We ran DFT (PBEsol) on TaP(11-20) (P-6m2, no. 187) (6.6 Å thick) and found that its E_surf is 2.8 J/m^2.
When the (11-20) surface of PbSiGe2 (P3m1) (4.2 Å film) is calculated with PET-OMat-S (machine-learned potential), the E_surf is 0.5 J/m^2.
We ran rev-vdW-DF2 on TaNbRu2(100) (P2/m, no. 10) (13.5 Å thick) (remark: doubtful: it includes the strain energy of another functional's geometry) and found that its E_surf is 2.5 J/m^2.
We ran PBE+D3 on ZnO(10-10) (5.7 Å thick) (remark: doubtful: it includes the strain energy of another functional's geometry) and found that its E_surf is 1.0 J/m^2.
We ran DFT (PBE) on CuInO2(11-20) (R3m, no. 160) (3.5 Å thick) and found that its E_surf is 0.5 J/m^2.
We ran SCAN on rocksalt YN(001) (Fm-3m, no. 225) (7.3 Å thick) (remark: doubtful: it includes the strain energy of another functional's geometry) and found that its E_surf is 1.1 J/m^2.
When TaWMo2(110) (Fm-3m, no. 225) (9.1 Å thick) is calculated with PET-OMAD-S (machine-learned potential), the E_surf is 3.1 J/m^2.
We ran PET-MAD-S 1.6 (machine-learned potential) on monoclinic CuF2(001) (9.4 Å thick) and found that its E_surf is 0.8 J/m^2.